* TaNb4C4 (I4/m, tetragonal): r2SCAN average volume per atom 12.3 Å³ per atom
* V6O11 (P-1), neutral V vacancy, V-rich: r2SCAN+U formation energy E_f 4.18 eV